Calculations on As on Ge's site next to N on Ge's site in diamond-cubic Ge (space group Fd-3m) (in its lowest form at each charge) with DFT-HSE06 yield a ΔE^f (q = 0, hydrostatic, ΔV/V_0 = -1.5%) of -139 meV, a ΔE^f (q = 0, hydrostatic, ΔV/V_0 = +1.5%) of 129 meV, an E_f(ε) − E_f(0) for charge state q = 0, biaxial strain ε = -2% in the (001) plane, most favorable orientation of -273 meV, an E_f(ε) − E_f(0) for charge state q = 0, biaxial strain ε = +2% in the (001) plane, most favorable orientation of 198 meV, a formation energy at -1% strain under [110] uniaxial stress relative to the unstrained crystal, charge state 0, energetically most favourable orientation of -134 meV and a formation energy at +1% strain under [110] uniaxial stress relative to the unstrained crystal, charge state 0, energetically most favourable orientation of -22 meV. With r2SCAN with half a core hole, we obtain for an O atom (neighbours Ga at 1.81 Å (which has 4 O), Zn at 1.93 Å (4 O), Zn at 2.02 Å (5 O), Zn at 2.10 Å (5 O)) in amorphous Ga-Zn oxide (Ga:Zn = 1:2) (defect-free, quenched sample 3, 1 eV broadening, energy scale calibrated to ZnO's measured peak) (remark: not checked against measurements; a learned potential made the glass) an absolute height of the 1st of 4 peaks in the oxygen K-edge absorption spectrum of 0.86 Mb, an absolute height of the 2nd of 4 peaks in the oxygen K-edge absorption spectrum of 1.07 Mb, a σ_abs at the 3rd of 4 O K-edge peaks of 0.79 Mb and an O K-edge absorption cross section at the 4th of 4 peaks of 0.97 Mb. With r2SCAN+rVV10, we obtain for the band of the antisymmetric C-H stretch of CH3 bonded to C (2 modes per cell) at the reacting site before the step O-H* + O-Ru(EtCp)* → (O)2Ru* + EtCpH (earlier: Ru(EtCp)(dmpd) binds at O-H and loses dmpd as Hdmpd; dmpd = 2,4-dimethylpentadienyl) on amorphous SiO2 with 4.1 OH per nm² (1.5 nm² cell) (remark: not checked against measurements; one small patch, and a learned potential made the glass) an I_IR per cell (E ⊥ surface) of 0.3 km/mol. With ωB97X-D3(BJ), we obtain for the product complex of the gas-phase protolysis Ni(CH2CHCH2)Cp + CH3SH → Ni(CH2CHCH2)(CH3S) + CpH (spin multiplicity 1) a ΔS(298 K, 1 bar) relative to separated reactants of -164.0 J/(mol K) and a Hirshfeld fragment charge (first reactant) of 0.19 e. With r2SCAN+rVV10, we obtain for F2 on fluorinated bixbyite In2O3(111) (3.4 bridging F/nm²) (undissociated, 0.56 molecules/nm²) (remark: not checked against measurements; at best metastable, as a reacted form is lower in r2SCAN+rVV10) a binding energy to the surface (negative if bound) of -0.46 eV. Calculations on the C-vacancy pair (C_Si–v_Si) in zinc blende silicon carbide (3C polytype, charge -1, Cs symmetry, local vibrational mode: the 2nd highest of 3, in a phonon gap) with PBEsol at r2SCAN's lattice (remark: its lab check passed, but had no case like this) yield a harm. freq. of 704 cm⁻¹. Calculations on the band of the antisymmetric Mo-N stretch of N bonded to two C and two Mo (mixed with the skeletal bend at N bonded to two C and two Mo; one mode per cell) at the reacting site before the step NMe2* → NMe* + CH3* (earlier: NMe2 is adsorbed alone) on bare Mo(110) (1.1 nm² cell) with rev-vdW-DF2 yield an average length of the stretching bonds of 2.205 Å. With HISS, we obtain for interstitial H in zinc-blende CdTe (space group F-43m) (net spin 1 μB at charge 0 and 0 μB at charge -1) (remark: one charge is never the lowest (negative U); one vibration describes it poorly; from an extrapolated curve; such values missed their lab check) a dimensionless Huang–Rhys coupling constant S for the defect relaxing in charge state -1 from its charge 0 geometry of 100. With HISS + transition-state theory with a kT/h prefactor, we obtain for vacant O site near the boundary between non-crystalline La2O3 and non-crystalline SiO2 (0.8 Å into the amorphous La2O3 from interface 2, total charge +1, reaction: H in the O vacancy → the vacancy + H on a nearby anion) (remark: one path at one site in one model; not checked against measurements) a log10(k_f/s⁻¹) with zero-point energy correction at 125 °C of -6.6, a log10(k_f/s⁻¹) with zero-point energy correction at 400 °C of 1.6, a log10 of the ZPE-corrected reverse rate constant in s⁻¹ at 125 °C of 7.4 and a log10 of the ZPE-corrected reverse rate constant in s⁻¹ at 400 °C of 9.9. With binary-encounter-Bethe (BEB) theory on G0W0 levels//ωB97X-D3(BJ), we obtain for gaseous (CF3)2CHOH (name: hexafluoroisopropanol) (remark: not checked against measurements) a Maxwellian EII rate coefficient at kT_e = 2 eV of 3.6e-17 m³/s, a Maxwellian EII rate coefficient at kT_e = 3 eV of 5.6e-16 m³/s, a Maxwellian EII rate coefficient at kT_e = 5 eV of 6.4e-15 m³/s and a Maxwellian EII rate coefficient at kT_e = 10 eV of 5.3e-14 m³/s. With DFT-r2SCAN, we obtain for a Si dangling bond (three C back bonds) near the interface of SiO2 with the polar faces of 4H-SiC (0.8 Å into the 4H-SiC from interface 1, the Si face, (0001), of 4H-SiC against SiO2, total charge 0, reaction: Si• + H2 → Si-H + H) (remark: one path at one site in one model; the same calculation in HSE06 missed its lab check) a reaction energy at infinite separation of reactants and products of 1.03 eV. Calculations on an In atom (bonded to 6 O and 1 H; to 6 O without the defect; 2.08 Å from the defect) at an O vacancy with one H 4.2 Å away (charge -1; as H on metal; the missing O was bonded to 2 In, 1 Ga and 1 Zn; the metals nearest to the vacant site are In at 1.6 Å, In at 2.0 Å, Zn at 2.2 Å, Ga at 3.3 Å and Ga at 3.4 Å) in amorphous InGaZnO4 (a-InGaZnO4) with DFT-r2SCAN (remark: not checked against measurements; a learned potential made the glass; metals trap two of the electrons, and in HSE06 such forms are almost never as stable as charge +1; without the cell's charged background, about 0.2 eV higher per unit of positive charge; with the core hole its sign may differ) yield an initial-state ΔBE(In 1s) vs. the In mean in the defect-free film of 0.22 eV and an initial-state ΔBE(In 1s) vs. the same atom without the defect of 0.37 eV. Calculations on an O atom (in C6H19N3OTa; bonded to H and Ta, and to Hf of the surface; donating an H bond to O) of the adsorbed product of the step O-Ta(NMe2)4* + H2O → O-Ta(NMe2)3(OH)* + HNMe2 (earlier: Ta(NMe2)5 binds at O-H and loses NMe2 as HNMe2) on hydroxylated m-HfO2(-111) with terminal and bridging OH coverages of 2.3 and 2.3 nm⁻² (0.76 nm⁻² coverage) with r2SCAN+rVV10 (remark: the product may have lower forms) yield an internuclear distance of the oxygen-hydrogen bond of 1.02 Å, an internuclear distance of the oxygen-tantalum bond of 1.98 Å, an interatomic distance of the O-Hf bond (adsorbate to substrate) of 2.19 Å, a H···acceptor distance of the hydrogen bond donated to O of 1.57 Å and a vertical position with respect to the top non-H surface atom prior to adsorption of 0.2 Å. With DFT-HSE06, we obtain for the S-Zn pair (S_Si–Zn_Si) in silicon (Si) (charge +1, spin 1/2, about Cs symmetry, nucleus: S with 3 Si at 2.34 to 2.35 Å and 1 Zn at 2.59 Å, part of the defect, 4.03 Å from the atom with the most spin) (remark: probably depends on the cell's size) a ³³S nuclear quadrupole coupling constant of 17.2 MHz, an asymmetry parameter of the electric-field-gradient (EFG) tensor of 0.01, a ∫(ρ↑ − ρ↓) dV over the atom's Voronoi cell of 0.005 electrons, an integrated p spin density inside the atomic PAW sphere of 0.002 electrons and a d-projected spin magnetization within the atom's PAW sphere of 0.001 electrons. With DFT-r2SCAN, we obtain for a Zn atom (bonded to 4 O; 3.88 Å from the defect) at interstitial H (charge -1; as H on metal; nearest metals In at 1.8 Å, Zn at 1.9 Å, Zn at 2.1 Å, In at 2.9 Å and In at 2.9 Å) in a-In-Zn-O (cation ratio In:Zn = 1:2) (remark: such values missed their lab check; a learned potential made the glass; usually not the lowest form at this charge) an electric quadrupole interaction constant C_Q(⁶⁷Zn) of 22.1 MHz and an EFG tensor asymmetry of 0.36. Calculations on the reaction Cu(s) + CH3CH2I(g) → CuI(s) + 3/4 C(s) + 5/4 CH4(g) with rev-vdW-DF2 (remark: not checked against measurements) yield a ΔE_rxn (electronic) of -1.14 eV, a Gibbs free energy change at 200 °C for gaseous reactants and products each at 1 bar of -1.24 eV, a Gibbs free energy change at 300 °C for gaseous reactants and products each at 1 bar of -1.25 eV and a Gibbs free energy change at 400 °C for gaseous reactants and products each at 1 bar of -1.26 eV. Calculations on layered hexagonal ZnS with buckling suppressed by constraint (fully relaxed cell) with r2SCAN+rVV10 yield a mean Zn charge state from Bader partitioning, positive for electron loss of 1.01 e and a mean S charge state from Bader partitioning, positive for electron loss of -1.01 e. With harmonic transition-state theory on r2SCAN+rVV10//rev-vdW-DF2, we obtain for Al(CH3CH(CH2)CH3)2* + NiCl2* → Al(CH3CH(CH2)CH3)2Cl* + NiCl* on the Al-terminated Ni2Al3(10-11) surface (remark: the same calculation in rev-vdW-DF2 missed its lab check on barriers; a lower path, on which other bonds change too, may exist) a 200 °C forward rate constant per site at unit coverages, log10(k/s⁻¹) of 0.7, a 300 °C forward rate constant per site at unit coverages, log10(k/s⁻¹) of 2.8, a 400 °C forward rate constant per site at unit coverages, log10(k/s⁻¹) of 4.3 and a base-10 logarithm of the per-site reverse rate constant in s⁻¹ at 300 °C and unit coverages of 3.9. Calculations on the Mg-Y pair (Mg_Zr–Y_Zr) in monoclinic zirconium oxide (charge 0, spin 1/2, about C1 symmetry, nucleus: Zr with 7 O at 2.06 to 2.32 Å, 2.32 Å from the atom with the most spin) with PBEsol on HSE06 geometries (remark: the sign means little, as η is near 1) yield a ⁹¹Zr quadrupole coupling constant C_Q of -34.6 MHz. Calculations on the reaction O-Ta(NtBu)(NEt2)2* + H2O → O-Ta(NtBu)(NEt2)(OH)* + HNEt2 (co-reactant's ligand exchange; following O-H* + Ta(NtBu)(NEt2)3 → O-Ta(NtBu)(NEt2)2* + HNEt2; the grafted Ta is bonded to one O and one OH of the surface) on hydroxylated h-La2O3(0001) with 10.0 OH/nm² (in-plane supercell area 1.20 nm²) with r2SCAN+rVV10 (remark: this method missed its lab check on barriers; the barrier may be largely the molecule's release from another site) yield a transition-state energy relative to the adsorbed state of 0.24 eV, an E_TS relative to separated reactants of -0.61 eV, a reverse barrier from the adsorbed products of 0.36 eV and an overall barrier height, largest energy difference between any state and a later, higher one, counting desorption of 0.52 eV. With HSE06-D3(BJ)//r2SCAN+rVV10, we obtain for the etch step (*N)SiF3 + Cl(g) → *N• + SiClF3(g) (Cl• breaking the last Si-N back bond, from the Si side; once the site has reacted with 2 HF) on F/NH-terminated β-Si3N4(0001) (6.0 F/nm², 6.0 NH/nm²) (1.50 nm² slab cell) (remark: this method missed its lab check on barriers; semilocal DFT tends to lower or remove radicals' barriers) a ΔE‡ relative to the adsorbed state of 0.74 eV and a reverse barrier from the adsorbed products of 0.49 eV. With ωB97M-V/SMD//B3LYP-D4, we obtain for aqueous-phase scission of the cadmium–selenium bond in Cd(OH)(H2O)2-SeH (a molecular model for CdSe) by H3PO4 (extra explicit H2O: 3, etchant: 1 mol/L, pathway: direct, no adduct) (remark: this method missed its lab check; the metal has fewer neighbors than in many solids, so may react far more easily than its film; the metal may hold too few waters; ωB97M-V's barriers on metals are below measured ones) a gas-phase electronic contribution to the activation free energy at 25 °C of 95.3 kJ mol⁻¹, a continuum solvation contribution to the Gibbs energy of activation at 25 °C of -37.9 kJ mol⁻¹, a ZPE correction to the activation free energy at 25 °C of -9.7 kJ mol⁻¹, a thermal contribution to the activation enthalpy (excluding zero-point energy) at 25 °C of 3.5 kJ mol⁻¹ and an entropy term (-TΔS) of the free energy barrier at 25 °C of -7.8 kJ mol⁻¹. Calculations on a substitutional Hf impurity at the Al site (Hf_Al) in InAlP2 (space group P-4m2) with r2SCAN with HSE06 band edges + a polaron self-interaction correction (remark: spin-orbit coupling matters here, and is left out; less sure for a partly filled d or f shell; this method missed its lab check) yield a (1+/0) charge transition level above the VBM of 1.66 eV and a (1+/0) charge transition level below the CBM of 0.61 eV. Calculations on the post-reaction complex of the gas-phase protolysis ReF6 + H2O2 → Re(OOH)F5 + HF (doublet state) with ωB97X-D3(BJ) yield a Re-F bond length (bond that breaks during the reaction) of 3.53 Å, a MBO of the Re–F bond that breaks in the reaction of 0.04, a H-O bond length (bond that breaks during the reaction) of 2.97 Å, a MBO of the H–O bond that breaks in the reaction of 0.00, a Re-O internuclear distance for the bond formed in going from reactants to products of 1.92 Å and a Mayer bond order of the Re–O bond formed in the reaction of 1.52.